Simulation summary

crystal; symmetry; system; functional; average volume per atom [Å^3/atom]
As3In4K; P-3m1; -; r2SCAN+rVV10; 29.4
Ni5Pd4; I4/mmm; -; DFT (r2SCAN); 12.7
La3PtBi2Sb; R3m; -; r2SCAN+D4; 31.9
SrCa2In2N4; Cm; -; DFT (r2SCAN); 17.2
CoNiSi4; P4/mmm; -; DFT (r2SCAN); 12.6
RhS4V; P2/m; -; r2SCAN+rVV10; 17.2
BeSe3Zn2; Cc; -; r2SCAN+rVV10; 20.5
Cd2Zn5Fe2S10; P21; -; r2SCAN+rVV10; 20.9
TaVSbTe6; P-3; -; r2SCAN+rVV10; 29.4
Ga3Ni3Sn4; Im-3m; -; DFT (r2SCAN); 18.1
In2SbTe2; C2/m; -; r2SCAN+rVV10; 36.6
NdTe3Ti; Pnma; no spin; r2SCAN+rVV10; 27.3
Bi2SiTe5; C2/m; -; r2SCAN+rVV10; 33.5
At; Cmcm; no spin; r2SCAN+rVV10; 45.2
Ca2CuMo; Immm; -; DFT (r2SCAN); 26.9
Ca5GeP2; Cmcm; -; DFT (r2SCAN); 25.9